Simulation summary

| formula | space group | case | functional | remark | result |
|---|---|---|---|---|---|
| wurtzite GaN | P63mc | Cd on Ga's site next to S on N's site, charge 0, Cs symmetry, local vibrational mode: the 3rd highest of 3, mainly a stretch of Cd-S, in a phonon gap | DFT-r2SCAN | its lab check passed, but had no case like this | isotopic shift of the harmonic frequency on replacing the defect's ³²S with ³⁴S -8.0 cm⁻¹ |
| hexagonal La2O3 | P-3m1 | N on O's site, charge +4, at a 4-fold site of O, C1 but nearly Cs symmetry, local vibrational mode: the highest of 3 | DFT-r2SCAN | its lab check passed, but had no case like this | harmonic ¹⁴N → ¹⁵N isotope shift for the defect N atom -21.0 cm⁻¹ |
| theta-aluminum oxide | - | pair made of a substitutional Ga impurity at the Al site and a substitutional Si impurity at the Al site (Ga_Al–Si_Al), charge -1, C1 symmetry, local vibrational mode: the only one, mainly a stretch of O-Si | DFT-r2SCAN | its lab check passed, but had no case like this | isotopic shift Δν in the harmonic approximation (³⁰Si relative to ²⁸Si at the Si atom of the defect) -3.8 cm⁻¹; ¹⁶O → ¹⁸O isotope shift of the harmonic frequency for an O atom 1.65 Å from the defect Si atom -42.6 cm⁻¹ |
| cubic yttria | - | pair made of an O self-interstitial and an O self-interstitial (Oᵢ–Oᵢ), charge -2, C1 symmetry, local vibrational mode: the 4th highest of 4, mostly of atoms other than the defect's O and O | DFT-r2SCAN | its lab check passed, but had no case like this; may lie within the host's longitudinal optical band | ¹⁶O → ¹⁸O isotope shift of the harmonic frequency (both defect O atoms substituted) -2.1 cm⁻¹ |